Q: What does r2SCAN+rVV10 give for the (310) surface of Cs4Au (Cmmm)?
A: The surface energy is 0.1 J/m².

Task: estimate the HSE06 result for Y15Ag16GaSe32 (P1).
Answer: density 5.91 g/cm³ and energy above competing phases 28 meV/atom

Task: estimate the r2SCANh result for Sc7GaAl24N32 (Cmm2).
Answer: calculated band gap with spin-orbit coupling 4.17 eV, density 3.41 g/cm³ and energy above competing phases 185 meV/atom

Task: estimate the r²SCAN result for the (111) surface of TaW (Cmmm).
Answer: work function 4.8 eV

Task: estimate the r2SCAN+rVV10 result for a (10-17) slab of KPrSe2 (R-3m).
Answer: surface energy 0.5 J/m²

Task: estimate the r²SCAN result for Nb2IrAl3 (P6_3/mmc).
Answer: bulk modulus 186 GPa

Q: What does PBEsol give for Co2CuSnGe (Pmma)?
A: The bulk modulus is 165 GPa.

Task: estimate the r²SCAN result for Sc4In2O (I4/mmm).
Answer: net moment 0.0 μB per atom

Q: What does DFT (HSE06) give for Mg2MnWO6 (R3) (start: HSE06)?
A: The band gap of the HSE06 run from which G0W0 starts is 3.17 eV.

Task: estimate the PET-MAD, on structures that it relaxed and DFT didn't result for a (001) slab of HfTa2N (P4/nmm) (remark: on (001), with the saddle 0.45 eV below the gas).
Answer: barrier to splitting gaseous H2O by a learned potential, which relaxed the structures 0.00 eV

Task: estimate the LDA result for Sc2PdAl8 (P4/mmm).
Answer: shear modulus 69 GPa and Young's modulus 169 GPa

Task: estimate the r²SCAN result for HgCd2O3 (Immm).
Answer: shear modulus 34 GPa and Young's modulus 94 GPa